Simulation summary

We ran optB88-vdW//r2SCAN+rVV10 on the reaction [C6H5N]H* + Si2Cl6 → [C6H5N]Si(SiCl3)Cl2* + HCl at a full inhibitor layer of aniline (bound by aniline → C6H6N* + ½ H2; 4.5 per nm²), less one molecule per cell, on clean TiN (100) facet (1.78 nm² supercell) (remark: not checked against measurements) and found that its E(separated products) − E(separated reactants) is 1.04 eV.